Calculations on an isolated MgO(100) slab of 8 cation planes built from the B1 (Fm-3m) phase (1:1 replacement of oxygen by NH, 2 per side in a 35 Å² (2×2) cell) with one-shot HSE06 on r2SCAN+rVV10 orbitals and geometries (remark: not checked against measurements; sensitive to the arrangement of H) yield a change in ionisation energy from the bare film (from the bulk band edge, mean of both faces) of -0.26 eV.

Calculations on a Si–N defect pair (Si_Hf–N_i) in monoclinic HfO2 (charge 0, spin 1/2, about C1 symmetry, nucleus: Si with 4 O at 1.68 to 1.85 Å and 1 N at 1.87 Å, part of the defect, 1.87 Å from the atom with the most spin) with hybrid DFT (HSE06) (remark: this charge is never the stable one; the isotropic part lacks core polarization) yield a principal ²⁹Si hyperfine value (smallest in size) of 31.5 MHz, a principal ²⁹Si hyperfine value (middle in size) of 32.6 MHz and a principal ²⁹Si hyperfine value (largest in size) of 33.9 MHz.

Calculations on an In atom (bonded to 5 O; 3.51 Å from the defect) at an O vacancy holding one H (charge +1; as H on metal; the missing O was bonded to 3 In and 1 Zn; nearest metals In at 1.9 Å, In at 2.5 Å, In at 2.5 Å, Zn at 2.6 Å and In at 3.3 Å) in amorphous indium gallium zinc oxide with an atomic ratio of In:Ga:Zn = 5:1:3 with DFT (r2SCAN) (remark: not checked against measurements; a learned potential made the glass; includes a lasting rearrangement of the glass; without the cell's charged background, about 0.2 eV higher per unit of positive charge; with the core hole its sign may differ) yield an initial-state In 1s binding-energy shift (relative to its element's mean in the defect-free film) of 0.31 eV and an initial-state In 1s binding-energy shift (relative to the same atom without the defect) of -0.11 eV.

Calculations on the sixth transition state in the aqueous cleavage of the Si-O bond of Si(OH)F2-OSiH3 (a cluster model of SiO2) by two HF (3 further explicit waters, etchant at 1 mol/L, its parts already together, associative path; at this point: Si-O breaks and H transfer) with ωB97M-V/SMD//B3LYP-D4 yield a Si-O Wiberg bond order (bond to the leaving group) of 0.05, an intrinsic atomic orbital charge on the central Si of 2.06 e and an intrinsic atomic orbital charge on the leaving O of -0.87 e.

Calculations on In,Ta:HfO2, orthorhombic Pbcn, 12.5% In + 12.5% Ta on cation sites (fully relaxed, single Hf24In4Ta4O64 SQS) with DFT-PBEsol (remark: not checked against measurements) yield a shortest edge of the pseudocubic cell of 4.886 Å, a middle edge of the pseudocubic cell of 5.200 Å and a longest edge of the pseudocubic cell of 5.732 Å.

Calculations on the reaction MoH2Cp2(g) + 5 N2H4(g) → Mo(s) + 10 HCN(g) + 11 H2(g) with rev-vdW-DF2 (remark: this method missed its lab check, putting depositions too far uphill) yield an electronic reaction energy of 10.83 eV, a reaction free energy with each gas at 1 bar (200 °C) of -2.22 eV, a reaction free energy with each gas at 1 bar (300 °C) of -4.34 eV and a reaction free energy with each gas at 1 bar (400 °C) of -6.49 eV.

With DFT (r2SCAN), we obtain for an O atom (bonded to 2 In and 2 Zn; 3.94 Å from the defect) at interstitial H (charge -1; as H on metal; nearest metals Ga at 1.6 Å, Zn at 2.1 Å, In at 3.1 Å, Zn at 3.2 Å and In at 3.3 Å) in amorphous indium gallium zinc oxide with an atomic ratio of In:Ga:Zn = 3:1:2 (remark: such values missed their lab check; a learned potential made the glass; usually not the lowest form at this charge; includes a lasting rearrangement of the glass) a quadrupole coupling C_Q of ¹⁷O of 0.77 MHz and a field-gradient asymmetry η of 0.61.

With DFT (r2SCAN), we obtain for an O atom (bonded to 1 In and 2 Ga at 1.86 to 2.20 Å) in amorphous In-Ga-Zn oxide (In:Ga:Zn = 1:2:1) (defect-free, quenched sample 2) (remark: such values missed their lab check; a learned potential made the glass) a quadrupole coupling C_Q of ¹⁷O of 5.87 MHz and a field-gradient asymmetry η of 0.46.

Calculations on interstitial hydrogen in amorphous indium zinc oxide (In:Zn = 1:1) (averaged across sites) with HSE06 + transition-state theory with r2SCAN prefactors (remark: a learned potential made the glass; not checked against measurements) yield a log10 of the lowest-barrier hop's rate per second (charge +1, the proton moves to another O, at 100 °C) of 4.5, a log10 of the lowest-barrier hop's rate per second (charge +1, the proton moves to another O, at 250 °C) of 6.9 and a log10 of the lowest-barrier hop's rate per second (charge +1, the proton moves to another O, at 400 °C) of 8.1.

With vdW-DF2, we obtain for Cl/β-Mo2N(001) (bare surface) (surface coverage 0.69 /nm²) (remark: the same calculation in r2SCAN+rVV10 missed its lab check; the surface is metastable, as it has a lower form; a bond of the surface opens) an adsorption energy (negative if bound) of -4.00 eV and an adsorption energy (against half a free Cl2 molecule) of -2.86 eV.

Calculations on the reaction Si2H6* + Br* → SiH3SiH2* + HBr* on Si-terminated TiSi(210) (axes b < c < a) with r2SCAN+rVV10//rev-vdW-DF2 (remark: not checked against measurements; an adsorbate has partly split) yield a reaction energy (each species adsorbed separately) of 0.96 eV.

Calculations on an F atom (in F3Si; bonded to Si, and to Zr of the surface) of reacted SiF4 (split into F3Si (on O and Zr) and F (on Zr)) on bare (-111) surface of monoclinic ZrO2 (at a coverage of 0.75/nm²) with PBEsol ΔSCF on r2SCAN+rVV10 geometries (remark: its lab check passed, but had no case like this; other products may be lower) yield a core-level F 1s binding energy (from the vacuum level of the adsorbate-free surface, calibrated to one measured line) of 692.73 eV.

Calculations on the band of the rock of CH3 bonded to Si (the higher in wavenumber of 2 such; 2 modes per cell) at the reacting site after the step O-H* + SiMe2(NMe2)2 → O-SiMe2(NMe2)* + HNMe2 on low-cristobalite SiO2(101) (single-silanol coverage: 4.9 nm⁻²) (in-plane cell area of 1.6 nm²) with rev-vdW-DF2 (remark: such values missed their lab check in r2SCAN+rVV10; the product may have lower forms) yield a harmonic wavenumber (intensity-weighted mean) of 827 cm-1.

With rev-vdW-DF2, we obtain for SiH(CH3)2* dissociation into SiHCH3* and CH3* on Ni(111) (remark: not checked against measurements) a reaction energy (each species adsorbed separately) of -0.02 eV.

Calculations on the 2-electron reduction of [Sb(OH)4(H2O)2]⁺ to [Sb(OH)4]⁻ and 2 H2O in aqueous solution with r2SCAN-D4/SMD//B3LYP-D4 with no outer waters and a literature proton hydration energy (remark: the same calculation in ωB97M-V/SMD missed its lab check; the method's mean absolute error on like measurements is 0.26 V) yield a standard reduction potential vs SHE of 0.36 V.

With DFT (r2SCAN), we obtain for H interstitial in a TiN(001)/monoclinic ZrO2(010)/TiN(001) stack containing 5.5 additional O per nm² (defect in the m-ZrO2 layer, 10.9 Å away from the electrode's terminating plane at interface 1, at a density of 9.2 × 10¹³ cm⁻²) (remark: one site in one model) a charge state at the electrode's Fermi level of 1 e, a number of Bader electrons that the electrode gains from the defect of 0.36, a Bader charge of the H atom of 0.59 e and a length of the H atom's shortest bond, to O of 0.980 Å.

Calculations on an Au atom occupying an Al lattice site (Au_Al) in w-AlN (charge state -2, free-carrier scattering neglected, defect concentration 1 × 10²⁰ cm⁻³, directionally averaged) with PBEsol (partly with r2SCAN force constants) + T-matrix and Boltzmann transport (remark: the same calculation in r2SCAN missed its lab check on dopants that give free carriers; the defect's scattering is probably a little low; may not be converged in the phonon mesh; from a small supercell, whose images affect the defect strongly; rough, as an atom is too loosely held to be harmonic) yield a reduction of the lattice thermal conductivity at 300 K of 65 % and an added thermal resistivity at 300 K of 5.9 m K/kW.

With transition-state theory on ωB97M-V//r2SCAN+rVV10, we obtain for the ligand transfer F* + SiCl3(CH3) → Cl* + SiFCl2(CH3), which hands Cl to a top Al atom (originally bonded to 2 O and 2 F) on amorphous Al2O3 with 7.2 F per nm² (1.11 nm² cell) (remark: r2SCAN+rVV10 missed its lab check on barriers; one patch of a glass that a learned potential made; the barrier may be largely the molecule's release from another site; the surface is metastable, as it has a lower form) a log10 of the rate of crossing the barrier in s⁻¹ (from the gas at 1 Torr, per free site, 150 °C) of -0.6, a log10 of the rate of crossing the barrier in s⁻¹ (from the gas at 1 Torr, per free site, 250 °C) of -0.4, a log10 of the rate of crossing the barrier in s⁻¹ (from the gas at 1 Torr, per free site, 350 °C) of -0.3, a log10 of the rate constant of crossing the barrier in s⁻¹ (from the adsorbed state, 150 °C) of 3.1, a log10 of the rate constant of crossing the barrier in s⁻¹ (from the adsorbed state, 250 °C) of 4.7 and a log10 of the rate constant of crossing the barrier in s⁻¹ (from the adsorbed state, 350 °C) of 5.8.

Calculations on the gas-phase dissociative ionization e⁻ + AlMe(iPr) → AlMe⁺ + iPr + 2 e⁻ with ωB97M-V//ωB97X-D3(BJ) (remark: not checked against measurements) yield a thermochemical threshold energy at 0 K of 9.03 eV.

With ωB97M-V//ωB97X-D3(BJ), we obtain for the gas-phase dissociative ionization e⁻ + AlCl3(py) → AlCl3 + pyridine⁺ + 2 e⁻ (py: pyridine) (remark: not checked against measurements) a thermochemical threshold energy at 0 K of 10.86 eV.

Calculations on O-vacancy defect in an a-In-Ga-O film composition of In:Ga = 2:1 (atomic) (structure 5, 180 atoms per cell, E_F = E_C, μ = ½E(O2)) with DFT (r2SCAN) (remark: a learned potential made the glass; not checked against measurements; corrected for the glass's own relaxation) yield a formation energy at the most stable site (charge +2) of 0.98 eV.

With B3LYP-D4/C-PCM with no outer waters, we obtain for [TiF(H2O)5]²⁺ in aqueous solution (octahedral coordination, spin doublet) a O-H bond length of the most positive H of 0.972 Å, a zero-point energy of 326.3 kJ/mol and a coordination number of Ti of 6.

With B2GP-PLYP-D3(BJ)//ωB97X-D3(BJ), we obtain for the gas-phase ion-pair dissociation e⁻ + GaOF → GaF⁺ + O⁻ + e⁻ (remark: not checked against measurements) a thermochemical threshold energy at 0 K of 12.03 eV.

Calculations on nitrogen vacancy near the interface of silicon (001) with Si3N4 (3.3 Å into the amorphous Si3N4 from interface 2, site bonded to 3 Si, E_F at the VBM of Si, vs. N2 molecules) with DFT (r2SCAN) (remark: one site in one model; not checked against measurements) yield a formation energy (charge 0) of 4.03 eV and a formation energy (charge -1) of 3.82 eV.

With ωB97X-D3(BJ), we obtain for gaseous CrMe2⁺ (sextet, rearranged, cation of: dimethylchromium) a Hirshfeld charge on the Cr atom of 0.75 e and a Hirshfeld spin population on the Cr atom of 4.86.

Calculations on the product-side complex on the gas-phase ligand-exchange pathway from AlH(CH3)2 + SiH2Cl2 to AlH(CH3)Cl + SiH2ClCH3 (spin multiplicity 1) with r2SCAN-D4//ωB97X-D3(BJ) (remark: not checked against measurements) yield an enthalpy at 298 K relative to the separated reactants of -124.7 kJ/mol.

With ωB97X-D3(BJ), we obtain for gaseous OsS (name: osmium monosulfide) a Hirshfeld charge on the Os atom of 0.19 e, a Hirshfeld charge on the S atom of -0.19 e, a Hirshfeld spin population on the Os atom of 3.25 and a Hirshfeld spin population on the S atom of 0.75.

With DLPNO-CCSD(T)/CBS//B3LYP-D4 plus ωB97M-V/SMD solvation with no outer waters, we obtain for the formation of [Pt(NH3)2(H2O)2]²⁺ from [Pt(NH3)(H2O)3]²⁺ and NH3 in aqueous solution with release of H2O (remark: the same calculation in ωB97M-V/SMD missed its lab check; the method's mean absolute error on like measurements is 9.5 log units) a log10 of the binding constant at 25 °C of 16.4.

Calculations on the Al(111)/w-Al0.67Sc0.33N(0001)/Al(111) capacitor in short circuit (8 cation planes thick, ordered alloy with zigzag chains of the rarer cation, fcc Al strained to fit the film, abrupt single-domain model, with 2/3 N added for each outermost cation at its top interface, polarized away from the top interface) with PBEsol on r2SCAN+rVV10 geometries (remark: not checked against measurements; an electrode reconstructed; an electrode reconstructed in the reference capacitor) yield a shift of the top interface's electron barrier from the stoichiometric interface's of -0.02 eV.

With hybrid DFT (HSE06), we obtain for Al on Zn's site next to a vacancy of Zn in InGaZnO4 in P2/m (with its cations ordered, in its lowest form at each charge) (remark: not checked against measurements) a relaxation volume (charge -1, Fermi level at the valence band top) of -7.1 Å³, a relaxation volume (charge -1, Fermi level at the conduction band bottom) of -10.8 Å³, a slope of the formation energy with tensile biaxial strain in the (001) plane (charge -1, Fermi level at the valence band top) of -10 meV/% and a slope of the formation energy with tensile strain under uniaxial stress along [100] (charge -1, Fermi level at the valence band top) of 5 meV/%.

With r2SCAN+rVV10, we obtain for monoclinic (P21/c) HfO2 with Mg on 3.12% of the cation sites and compensating vacancies on 1.56% of the O sites (clamped to the polar phase's (001) plane at 0% biaxial strain, in its own lowest orientation, one quasi-random Hf31MgO63 cell) (remark: not checked against measurements) a mean static permittivity (at fixed strain) of 17.0, a static permittivity normal to the film (at fixed strain, with its long axis along the film's normal and its twofold axis in the film's plane) of 14.5, a mean optical permittivity of 4.54, a lowest principal static permittivity (at fixed strain) of 14.1, a middle principal static permittivity (at fixed strain) of 18.2 and a highest principal static permittivity (at fixed strain) of 18.6.

With DFT (LDA), we obtain for W-substituted SrTiO3 perovskite (1 W replacing Ti, 1 Sr vacancy, 8-f.u. cell) (lowest arrangement found, stress-free, space group R3, pseudocubic axes a ≤ b ≤ c) (remark: the same calculation in PBEsol on the r2SCAN+rVV10 structure missed its lab check) an optical permittivity along a of 6.25, an optical permittivity along b of 6.25 and an optical permittivity along c of 6.25.